Simulation summary

Crystal & Space group & Method & Volume-specific absorption cross-section σ$_{abs}$/V of a small sphere in H₂O (400–700 nm) [μm²/μm³] & Volume-specific absorption cross-section σ$_{abs}$/V of a small sphere in H₂O (700–1350 nm) [μm²/μm³] \\
\hline
Ga$_2$Rh$_3$Y & P6/mmm & r²SCAN & 21 & 4.1 \\
ScYTe$_2$ & P$\bar{3}$m1 & r²SCAN+rVV10 & 19 & 12 \\